DFT results

According to r2SCAN meta-GGA, the Ca-W pair (Ca(Hf)–W(Hf)) in baddeleyite-type HfO2 has a metastable transition level above valence band (+1/0) of -0.09 eV.